Calculated properties

Compound, Space group, Case, Method, Average nearest-neighbor outward relaxation at the defect site [Å], Largest atomic shift in the host crystal [Å]
In5Ga3P6Sb2, Fmm2, "neutral In vacancy (next to 4 P), 32-atom cell", PBEsol, -0.280, 0.317